Computed values

With BEEF-vdW on rev-vdW-DF2 geometries, we obtain for an ordered monolayer of the carboxylic acid C7H6O2 (R-COOH → RCOO* + ½ H2, R = phenyl) on clean TiN(100) surface (remark: not checked against measurements; a small difference, which magnifies errors) an energy change per molecule added on taking the packing density from 3.20 to 3.74 per nm² (negative if energy is released) of -2.7 eV and an energy change per molecule added on taking the packing density from 3.74 to 4.48 per nm² (negative if energy is released) of -2.1 eV.
With scalar-relativistic CCSD(T), we obtain for the rhodium–cesium neutral-atom pair in isolation (zero of energy at infinitely separated atoms, lowest electronic state obtained) (remark: not checked against measurements) an interatomic potential at 0.8 Å of 685.1 eV, an interatomic potential at 1 Å of 276.0 eV, an interatomic potential at 1.1 Å of 173.5 eV, an interatomic potential at 1.2 Å of 108.9 eV, an interatomic potential at 1.3 Å of 68.26 eV and an interatomic potential at 1.4 Å of 42.51 eV.
Calculations on Os on Ga's site in InGaZnO4 (space group P2/m) (Ga and Zn ordered in rows, charge +2, spin 1/2, about Cs symmetry, nucleus: Ga with 4 O at 1.87 to 1.93 Å, 3.19 Å from the atom with the most spin) with DD-PBE0 on HSE06 geometries (remark: the isotropic part lacks core polarization) yield a Fermi contact term for ⁶⁹Ga of -10.3 MHz and an axial hyperfine coupling constant b of ⁶⁹Ga (with A∥ = a + 2b) of 0.34 MHz.
With HSE06, we obtain for an O vacancy near the SiO2/strained-Si0.75Ge0.25(001) interface, strain set by Si (2.0 Å into the amorphous SiO2 from interface 1, total charge 0, reaction: Si-Si + H2O → Si-OH + H-Si) (remark: one path at one site in one model; not checked against measurements) a relative energy of the initial state (zero: separated neutral site and H2O gas molecule) of 0.04 eV, a transition-state energy relative to the isolated neutral site and gas-phase H2O of 1.12 eV and an EFS − E(site⁰) − E(H2O, gas) of -1.06 eV.